Computed values

| crystal | case | method | remark | avg. ICOHP (Sr–O back bonds, intact), before modification, surface Sr binding 1 added Cl [eV] | mean ICOHP of remaining strontium–oxygen back bonds after the modification at surface Sr attached to 1 added Cl [eV] |
|---|---|---|---|---|---|
| SrO-terminated, hydroxylated and reconstructed tetragonal SrTiO3(001) surface with two-Sr-bridging OH and lattice OH, after uptake of 0.8 HCl per nm² | 1.21 nm^2 surface supercell | r2SCAN+rVV10 | a rebuilt layer, which a real surface needn't reach; from a provisional projection | -0.76 | -0.71 |